Computed values

With HSE06 on r²SCAN geometries, we obtain for a metal with a share of the trapped electrons at interstitial H (charge -1; with two electrons trapped on metals) in amorphous In-Ga-Zn-O (In:Ga:Zn = 2:1:2) (remark: such values missed their lab check; a learned potential made the glass; most sites may ionize in a larger cell; most sites include a lasting rearrangement of the glass; most sites are probably less stable than at charge +1) a size of the quadrupole coupling C_Q of ⁶⁷Zn (mean over 13 sites where that is Zn) of 21.7 MHz, a size of the quadrupole coupling C_Q of ⁶⁷Zn (lowest of 13 sites where that is Zn) of 12.2 MHz, a size of the quadrupole coupling C_Q of ⁶⁷Zn (highest of 13 sites where that is Zn) of 32.8 MHz and a scatter (1σ) of the size of the quadrupole coupling C_Q of ⁶⁷Zn (over 13 sites where that is Zn) of 6.1 MHz.
Calculations on the metal atom (of those within 4 Å) whose 1s level changes most at an O vacancy (charge +2) in amorphous-phase InGaZnO4 with LAK on r²SCAN geometries (remark: such values missed their lab check; a learned potential made the glass; some sites include a lasting rearrangement of the glass) yield a size of the quadrupole coupling C_Q of ⁶⁷Zn (mean over 36 sites where that is Zn) of 36.5 MHz, a size of the quadrupole coupling C_Q of ⁶⁷Zn (lowest of 36 sites where that is Zn) of 11.2 MHz, a size of the quadrupole coupling C_Q of ⁶⁷Zn (highest of 36 sites where that is Zn) of 59.3 MHz, a scatter (1σ) of the size of the quadrupole coupling C_Q of ⁶⁷Zn (over 36 sites where that is Zn) of 14.4 MHz, a size of the quadrupole coupling C_Q of ⁶⁷Zn (mean over the 13 sites where it's bonded to 3 O) of 51.4 MHz and a size of the quadrupole coupling C_Q of ⁶⁷Zn (mean over the 23 sites where it's bonded to 4 O) of 28.2 MHz.
With r2SCAN meta-GGA, we obtain for the metal atom (of those within 4 Å) whose 1s level changes most at interstitial H (charge +1) in amorphous In-Ga-Zn-O (In:Ga:Zn = 2:1:1) (remark: such values missed their lab check; a learned potential made the glass; some sites aren't minima in HSE06; some sites include a lasting rearrangement of the glass) a size of the quadrupole coupling C_Q of ⁶⁷Zn (mean over 7 sites where that is Zn) of 31.7 MHz, a size of the quadrupole coupling C_Q of ⁶⁷Zn (lowest of 7 sites where that is Zn) of 9.0 MHz, a size of the quadrupole coupling C_Q of ⁶⁷Zn (highest of 7 sites where that is Zn) of 51.3 MHz and a scatter (1σ) of the size of the quadrupole coupling C_Q of ⁶⁷Zn (over 7 sites where that is Zn) of 17.1 MHz.
Calculations on the metal atom (of those within 4 Å) whose 1s level changes most at an O vacancy (charge +2) in amorphous In-Ga-Zn-O (In:Ga:Zn = 4:1:1) with LAK on r²SCAN geometries (remark: such values missed their lab check; a learned potential made the glass; some sites include a lasting rearrangement of the glass) yield a size of the quadrupole coupling C_Q of ⁶⁷Zn (mean over 7 sites where that is Zn) of 33.1 MHz, a size of the quadrupole coupling C_Q of ⁶⁷Zn (lowest of 7 sites where that is Zn) of 17.6 MHz, a size of the quadrupole coupling C_Q of ⁶⁷Zn (highest of 7 sites where that is Zn) of 53.2 MHz and a scatter (1σ) of the size of the quadrupole coupling C_Q of ⁶⁷Zn (over 7 sites where that is Zn) of 14.2 MHz.
Calculations on a metal with a share of the trapped electrons at interstitial H (charge -1; with two electrons trapped on metals) in amorphous In-Ga-Zn-O (In:Ga:Zn = 2:1:3) with LAK on r²SCAN geometries (remark: such values missed their lab check; a learned potential made the glass; most sites may ionize in a larger cell; some sites include a lasting rearrangement of the glass; most sites are probably less stable than at charge +1) yield a size of the quadrupole coupling C_Q of ⁶⁷Zn (mean over 12 sites where that is Zn) of 21.2 MHz, a size of the quadrupole coupling C_Q of ⁶⁷Zn (lowest of 12 sites where that is Zn) of 9.1 MHz, a size of the quadrupole coupling C_Q of ⁶⁷Zn (highest of 12 sites where that is Zn) of 32.7 MHz and a scatter (1σ) of the size of the quadrupole coupling C_Q of ⁶⁷Zn (over 12 sites where that is Zn) of 8.7 MHz.
With HSE06 on r²SCAN geometries, we obtain for a metal with a share of the trapped electrons at an O vacancy (charge 0) in amorphous indium zinc oxide with an atomic In:Zn ratio of 1:2 (remark: such values missed their lab check; a learned potential made the glass; some sites may ionize in a larger cell; some sites aren't minima in HSE06; some sites include a lasting rearrangement of the glass) a size of the quadrupole coupling C_Q of ⁶⁷Zn (mean over 23 sites where that is Zn) of 24.6 MHz, a size of the quadrupole coupling C_Q of ⁶⁷Zn (lowest of 23 sites where that is Zn) of 5.8 MHz, a size of the quadrupole coupling C_Q of ⁶⁷Zn (highest of 23 sites where that is Zn) of 55.4 MHz, a scatter (1σ) of the size of the quadrupole coupling C_Q of ⁶⁷Zn (over 23 sites where that is Zn) of 14.3 MHz, a size of the quadrupole coupling C_Q of ⁶⁷Zn (mean over the 3 sites where it's bonded to 2 O) of 42.4 MHz and a size of the quadrupole coupling C_Q of ⁶⁷Zn (mean over the 19 sites where it's bonded to 3 O) of 21.4 MHz.